First-principles data

Task: estimate the r²SCAN-D4//ωB97X-D3(BJ) result for the gas-phase dissociative ionization e⁻ + ZrCp2 → ZrCp⁺ + Cp + 2 e⁻ (remark: not checked against measurements).
Answer: thermochemical reaction threshold ΔE(0 K) 10.11 eV